formula  symmetry  system  theory  cleavage energy [J/m²]
TaAsBr  R3m  ultrathin sheet, 3 monolayers  PBE+D3(BJ)  0.65
Mo2TeS3  Cm  sheet, 1 layer  PET-OMat-S+D3(BJ) (machine-learned potential)  0.54
antimony tribromide (SbBr3)  C2/m  ultrathin sheet, 1 ML  PET-MAD-S 1.6+D3(BJ) (machine-learned potential)  0.20
Sn3S4Se2  Cm  ultrathin sheet, 1 ML  PET-OMAD-S+D3(BJ) (machine-learned potential)  0.53
GaIn5Se6  Cm  ultrathin sheet, 1 ML  r2SCAN+D3(BJ)  0.25
W3S4Se2  Cm  sheet, 4 layers  PBE+D3(BJ)  0.62
Janus SnSSe  P3m1  sheet, 5 layers  r2SCAN+D3(BJ)  0.31
AsSbSe2Te  R3m  sheet, 3 layers  PET-OMat-S+D3(BJ) (machine-learned potential)  0.39
indium monoselenide (InSe)  R3m  ultrathin sheet, 1 ML  LDA  0.17
InBiSe2Te  R3m  ultrathin sheet, 3 monolayers  PET-OMAD-S+D3(BJ) (machine-learned potential)  0.71
BiSbSeTe2  R3m  ultrathin sheet, 1 ML  PET-MAD-S 1.6+D3(BJ) (machine-learned potential)  0.35
SnGeSe4  P2/m  ultrathin sheet, 2 monolayers  vdW-DF-cx  0.31
ScSbSe2Te  R3m  sheet, 3 layers  SevenNet-l3i5+D3(BJ) (machine-learned potential)  0.41
zinc thiogallate (ZnGa2S4)  R-3m  ultrathin sheet, 2 monolayers  PBE+D3(BJ)  0.30
titanium disulfide (TiS2)  P-3m1  ultrathin sheet, 1 ML  LDA  0.40
1T-hafnium diselenide  P-3m1  ultrathin sheet, 4 monolayers  PBE+D3(BJ)  0.48